First-principles data

formula  symmetry  system  theory  remark  result
cubic BeCd3Se4  P-43m  bromine substituting for selenium (BrSe), under the most favorable growth conditions for the defect  r²SCAN+rVV10 with HSE06 band edges  -  formation energy at the VBM for charge state +1 -1.01 eV; formation energy at the VBM for charge state 0 1.09 eV; formation energy at the VBM for charge state -1 3.57 eV
(100) B2 GaRh surface  Pm-3m  terminated by half a plane of Ga over Rh  r2SCAN meta-GGA  -  surface energy per unit area 1.52 J m-2
antiperovskite Mn4N  Pm-3m  dilute Cu solute  r2SCAN meta-GGA  it replaces Mn  solution energy at the solubility limit 0.07 eV; solute-induced volume change -1.8 Å³ per solute atom
(11-1) triclinic Au2Sb3Xe2F19 surface  P-1  terminated by F over F and F  r²SCAN+rVV10  -  displacement of surface fluorine atoms away from the middle of the slab -0.14 Å
(001) D022 Ga3Hf surface  I4/mmm  terminated by HfGa over 2 Ga  r2SCAN meta-GGA  -  electron work function 4.25 eV
rhombohedral AcHBrCl  R3m  -  r²SCAN+rVV10  -  calculated bandgap energy 4.86 eV
2H-tungsten diselenide  -  complex formed by a selenium vacancy and a tungsten vacancy (VSe–VW)  r2SCAN meta-GGA  v_Se–v_W(-3) may not be converged; the host may rearrange around v_Se–v_W(-2)  trap level Et − Ev (3-/2-) 1.22 eV
VAs2  C2/m  (20-1) surface, ending in As over As and V  r2SCAN meta-GGA  -  displacement of surface arsenic atoms away from the middle of the slab -0.04 Å